When CH$_{3}$CHOH on Ru(0001) + 3.1 Me-amd/nm² precoverage (1.59 nm² cell, Me-amd: N,N'-dimethylacetamidinate) is calculated with r2SCAN+rVV10//rev-vdW-DF2 (remark: the same calculation in rev-vdW-DF2 missed its lab check on clean surfaces; the clean surface's cell may differ in width), the change in E$_{ads}$ with respect to the pristine surface (positive = less strongly bound) is 0.95 eV.